Calculated properties

DFT-r2SCAN run on PtNa₂C₂ [P-3m1], neutral vacant sodium site, 30-atom cell finished: mean outward shift of the defect site's first shell of neighbours = 0.071 Å, largest shift of a host atom = 0.285 Å
DFT-PBEsol run on SrLaGaO4 [I4mm], neutral Ga vacancy, 35-atom cell finished: mean outward shift of the defect site's first shell of neighbours = 0.083 Å, largest shift of a host atom = 0.225 Å